First-principles data

ωB97M-V//r2SCAN+rVV10 gives the reaction [C4H11O3Si]* + Ru(tmm)(CO)3 → [C4H11O3Si]Ru(tmm)(CO)2* + CO (Ru(tmm)(CO)3 = tricarbonyl(trimethylenemethane)ruthenium) at a full inhibitor layer of butyltrihydroxysilane (bound by Si(nBu)(OH)3 → SiC4H11O3* + H*; 2.8 per nm²) on methylated a-SiO2 slab modeling SiOCH, bearing 2.8 Si-CH3 groups and 1.4 OH groups per nm² (1.45 nm² cell) (remark: not checked against measurements; an unconfirmed saddle; one patch of a glass that a learned potential made; the slab may have a lower form) a TS energy relative to separated reactants of 1.12 eV and an activation energy from the adsorbed state of 1.79 eV. RPBE//rev-vdW-DF2 gives the reaction MoOCl4(g) + CO(g) → Mo(s) + CO2(g) + 2 Cl2(g) (remark: this method missed its lab check, putting depositions too far uphill) a reaction energy without zero-point or thermal corrections of 3.60 eV, a free energy of reaction, ΔG_r, at 200 °C and a partial pressure of 1 bar for each gas of 3.13 eV, a free energy of reaction, ΔG_r, at 300 °C and a partial pressure of 1 bar for each gas of 3.03 eV and a free energy of reaction, ΔG_r, at 400 °C and a partial pressure of 1 bar for each gas of 2.93 eV.